DFT results

## m-hafnia, pair made of a tin dopant on a hafnium site and a nitrogen interstitial defect, charge +2, spin 1/2, about C1 symmetry, nucleus: Sn with 6 O at 2.03 to 2.29 Å, part of the defect, 3.3 Å from the atom with the most spin
r²SCAN on HSE06 geometries results
net spin on the atom (in its Voronoi cell): 0.005 electrons

## 4H-SiC in P63mc, Be on Si's site next to Sc on Si's site, 4H polytype, charge -2, spin 1/2, on the hexagonal site of Si and the quasi-cubic site of Si, about Cs symmetry, nucleus: Si with 4 C at 1.86 to 1.89 Å, 4.5 Å from the atom with the most spin, mean of 2 alike
r²SCAN on HSE06 geometries results
net spin on the atom (in its Voronoi cell): 0.008 electrons